Simulation summary

When an ordered monolayer of the aminosilane C6H17NSi (O-H* + R-SiMe2(NMe2) → O-SiMe2R* + HNMe2, R = ethyl) on (0001)-oriented α-Al2O3 with a hydroxylated surface (15.3 bridging OH sites/nm²) (2.04 molecules per nm², 2 per cell) is calculated with r²SCAN+rVV10 on rev-vdW-DF2 geometries (remark: not checked against measurements), the reaction energy per molecule (from the uncoated surface and the gas, negative if favourable) is -0.63 eV.